ordered Mn3Sn0.5Ge0.5C (P4/mmm, no. 123), -4.5% equibiaxial strain in (001)
functional: PET-OMat-S (machine-learned potential)
total energy per atom referenced to zero strain: 62.02 meV per atom
average in-plane stress (σ_xx + σ_yy)/2 (tensile > 0): -22.32 GPa

Ba2ZrTiO6 (Pmm2), +2% biaxial strain in the (001) plane
functional: rigid-ion Morse (force field)
remark: doubtful
total energy per atom referenced to zero strain: 11.15 meV per atom
average in-plane stress (σ_xx + σ_yy)/2 (tensile > 0): 6.156 GPa

Ta2O5 (tantala) (Cmmm, no. 65), -2% equibiaxial strain in (100)
functional: PET-MAD-S 1.6 (machine-learned potential)
total energy per atom referenced to zero strain: 17.38 meV per atom
average in-plane stress (σ_xx + σ_yy)/2 (tensile > 0): -10.32 GPa

SnSiO4 (Cmmm), +1.6% uniaxial strain along [100], other dimensions held
functional: r²SCAN
total energy per atom referenced to zero strain: 3.936 meV per atom
uniaxial tensile stress (negative in compression): 8.393 GPa

ordered SnGe0.5Si1.5N4 (Pm, no. 6), uniaxial ε_[001] = -3.6%, ε_⊥ = 0
functional: SevenNet-0 (machine-learned potential)
total energy per atom referenced to zero strain: 12.51 meV per atom
uniaxial tensile stress (negative in compression): -8.275 GPa

ordered Cd0.75Hg0.25Te (Cm, no. 8), +1% equibiaxial strain in (100)
functional: Stillinger-Weber (force field)
total energy per atom referenced to zero strain: 1.623 meV per atom
average in-plane stress (σ_xx + σ_yy)/2 (tensile > 0): 0.755 GPa

Fe2Co (Fmmm, no. 69), -3% biaxial (001) strain at constant perpendicular cell length
functional: MEAM (force field)
total energy per atom referenced to zero strain: 31.60 meV per atom
average in-plane stress (σ_xx + σ_yy)/2 (tensile > 0): -15.88 GPa

ordered Sb2S1.5Te1.5 (C2/m, no. 12), +2% biaxial (001) strain at constant perpendicular cell length
functional: PBE+D3(BJ)
total energy per atom referenced to zero strain: 5.405 meV per atom
average in-plane stress (σ_xx + σ_yy)/2 (tensile > 0): 1.422 GPa

monoclinic nickel diphosphide (C2/c, no. 15), +1.6% biaxial (100) strain at constant perpendicular cell length
functional: LDA
total energy per atom referenced to zero strain: 11.08 meV per atom
average in-plane stress (σ_xx + σ_yy)/2 (tensile > 0): 7.659 GPa

ordered Si0.1Ge0.9 (Imm2, no. 44), -0.5% equibiaxial strain in (100)
functional: PBEsol
total energy per atom referenced to zero strain: 0.621 meV per atom
average in-plane stress (σ_xx + σ_yy)/2 (tensile > 0): -0.828 GPa

Y3CdAlS7 (P63), -0.75% biaxial strain in the (0001) plane
functional: PET-MAD-S 1.6 (machine-learned potential)
total energy per atom referenced to zero strain: 0.749 meV per atom
average in-plane stress (σ_xx + σ_yy)/2 (tensile > 0): -0.755 GPa

Al2Ga3InN6 (Cm, no. 8), -1.5% equibiaxial strain in (010)
functional: PET-OMat-S (machine-learned potential)
total energy per atom referenced to zero strain: 5.936 meV per atom
average in-plane stress (σ_xx + σ_yy)/2 (tensile > 0): -5.267 GPa

Na3OCl (Pm-3m, no. 221), +1% equibiaxial strain in (001)
functional: PBE
total energy per atom referenced to zero strain: 0.871 meV per atom
average in-plane stress (σ_xx + σ_yy)/2 (tensile > 0): 0.720 GPa

Al4RhPt (P4/mmm, no. 123), uniaxial ε_[100] = +4.5%, ε_⊥ = 0
functional: PBEsol
remark: doubtful
total energy per atom referenced to zero strain: 25.00 meV per atom

ordered W0.5Mo0.5SeTe (P-6m2, no. 187), uniaxial ε_[1-100] = +2.25%, ε_⊥ = 0
functional: rVV10
total energy per atom referenced to zero strain: 5.125 meV per atom
uniaxial tensile stress (negative in compression): 2.981 GPa

19H-SiC (P3m1), +1% biaxial strain in the (10-10) plane
functional: r²SCAN
total energy per atom referenced to zero strain: 3.593 meV per atom
average in-plane stress (σ_xx + σ_yy)/2 (tensile > 0): 5.582 GPa